{"formula": "Na₂CdSiO₄", "sg": "Pc", "xc": "r2SCAN", "mean atomic volume [Å³ per atom]": 13.7}